DFT results

- MgScS2 (space group R-3m): PBEsol formation energy per atom -1.68 eV/atom
- BaHfSe3 (space group Cmcm): WC (remark: doubtful: it includes the strain energy of another functional's geometry) formation energy per atom -1.58 eV/atom
- trigonal Ca2PbBr6 (space group P-31m, No. 162): SevenNet-l3i5+D3(BJ) (machine-learned potential) formation energy per atom -1.88 eV/atom
- tetragonal MnGa3 (space group P4_2/mnm, No. 136): r²SCAN formation energy per atom -0.09 eV/atom
- tetragonal LaPt2Zn4 (space group P4_2/mnm, No. 136): HSE06 (remark: doubtful: it includes the strain energy of another functional's geometry) formation energy per atom -0.78 eV/atom
- monoclinic ordered Hf0.8Zr0.2S0.8Se1.2 (space group Cm, No. 8): PET-OMat-S+D3(BJ) (machine-learned potential) formation energy per atom -1.48 eV/atom
- cubic BaAgSn (space group P2_13, No. 198): r²SCAN (remark: doubtful: it includes the strain energy of another functional's geometry) formation energy per atom -0.48 eV/atom
- monoclinic K2Li2ThS4 (space group C2/m, No. 12): r2SCAN+SOC (remark: doubtful: it includes the strain energy of another functional's geometry) formation energy per atom -1.83 eV/atom
- monoclinic Ca2Pd6Ga (space group C2/m, No. 12): LDA (remark: doubtful: it includes the strain energy of another functional's geometry) formation energy per atom -0.62 eV/atom
- trigonal AlAsSiS (space group P3m1, No. 156): LDA (remark: doubtful: it includes the strain energy of another functional's geometry) formation energy per atom -0.49 eV/atom
- tetragonal OsIn3 (space group P4_2/mnm, No. 136): r²SCAN formation energy per atom -0.08 eV/atom
- orthorhombic MnFe5GeGa (space group Amm2, No. 38): r²SCAN (remark: doubtful: it includes the strain energy of another functional's geometry) formation energy per atom -0.03 eV/atom
- Sc4PdZnGa2 (space group R-3m): SevenNet-0 (machine-learned potential) formation energy per atom -0.66 eV/atom
- tetragonal MgZrSb (space group P4/nmm, No. 129): r²SCAN formation energy per atom -0.64 eV/atom
- trigonal Sr2Ag2PBi (space group P3m1, No. 156): PET-OMAD-S (machine-learned potential) formation energy per atom -0.64 eV/atom
- orthorhombic BaRhIn2 (space group Cmcm, No. 63): PBEsol formation energy per atom -0.49 eV/atom
- orthorhombic BaInAs (space group Pnma, No. 62): HSE06 (remark: doubtful: it includes the strain energy of another functional's geometry) formation energy per atom -0.94 eV/atom
- triclinic MnFe2Co2 (space group P-1, No. 2): r²SCAN (remark: doubtful: it includes the strain energy of another functional's geometry) formation energy per atom -0.05 eV/atom
- monoclinic Co4Pt5Cu (space group Cm, No. 8): PET-OMat-S (machine-learned potential) formation energy per atom -0.01 eV/atom
- rhombohedral SrSnS3 (space group R-3, No. 148): PBEsol formation energy per atom -1.09 eV/atom
- InGaSe3 (space group C2/m): r²SCAN (remark: doubtful: it includes the strain energy of another functional's geometry) formation energy per atom -0.62 eV/atom
- orthorhombic ordered Mo0.75W0.25S2 (space group Imm2, No. 44): rev-vdW-DF2 (remark: doubtful: it includes the strain energy of another functional's geometry) formation energy per atom -1.05 eV/atom
- SnGeSe2S (space group P21): PET-MAD-S 1.6 (machine-learned potential) (remark: doubtful: it includes the strain energy of another functional's geometry) formation energy per atom -0.39 eV/atom
- monoclinic CuBiO2 (space group C2/m, No. 12): r²SCAN formation energy per atom -0.92 eV/atom
- orthorhombic ordered Hf0.5Ti0.5Au4Zn3 (space group Cmmm, No. 65): r²SCAN formation energy per atom -0.28 eV/atom
- monoclinic Al2B4SbPAs4 (space group Cm, No. 8): r²SCAN formation energy per atom -0.05 eV/atom
- lizardite-1T (Mg3H4Si2O9), sheet, 1-layer: r2SCAN+rVV10 formation energy per atom -2.41 eV/atom
- hexagonal Ni7Cu2 (space group P-62m, No. 189): PBEsol formation energy per atom 0.09 eV/atom
- tetragonal Pb3PdO4 (space group I4/mmm, No. 139): HSE06 (remark: doubtful: it includes the strain energy of another functional's geometry) formation energy per atom -0.70 eV/atom
- rhombohedral ordered ZnSn0.5Ge0.5O3 (space group R3, No. 146): LDA formation energy per atom -1.90 eV/atom
- tetragonal CaRu2GeAs (space group I4mm, No. 107): vdW-DF3-opt2 (remark: doubtful: it includes the strain energy of another functional's geometry) formation energy per atom -0.57 eV/atom
- monoclinic Mn2Al3Si2 (space group Cm, No. 8): r²SCAN formation energy per atom -0.16 eV/atom